DFT results

Calculations on the (111) surface of L12 TiNi3 (6.2 Å film) with r2SCAN meta-GGA yield an average nearest-neighbor distance of 2.487 angstrom, a film thickness measured between the outermost atomic centers of 4.080 angstrom and a minimum nearest-neighbour distance of 2.479 angstrom.

Calculations on the (001) surface of Au4Ag (C2/m) (12.3 Å film) with PBE+D3 yield a workfunction of 4.92 eV.